Simulation summary

## InLiO (C2/m)
rev-vdW-DF2 results
volume: 17 Å^3/atom

## trigonal GeVCSn (No. 156)
LDA results
volume: 17 Å^3/atom